Computed values

formula, space group, functional, remark, result
silver indium telluride, "I-42m, tetragonal", DFT-PBEsol, doubtful, hole mass (harmonic mean over directions) 1.123 m_e
SrCaLa2Au, "P4/mmm, tetragonal", MACE-MPA-0 (machine-learned potential), -, shear modulus (Hill average) 10.28 GPa; Young's modulus (Hill average) 27.30 GPa; elastic constant C11 56.38 GPa; elastic constant C12 26.52 GPa; elastic constant C13 15.72 GPa; elastic constant C33 28.49 GPa